Computed values

* bare amorphous Al2O3, methoxo(methyl)bis(methylcyclopentadienyl)hafnium adsorbed, 1.11 nm² cell: r2SCAN+rVV10 (remark: one patch of a glass that a learned potential made; the adsorbed molecule has a nearly broken bond) shortest distance from the molecule's O to the surface's Al 1.77 Å, shortest distance from the molecule's Hf to the surface's O 2.19 Å, elongation of the molecule's most stretched Hf-O bond on adsorption 20 %, net Bader charge of the adsorbed molecule -0.10 e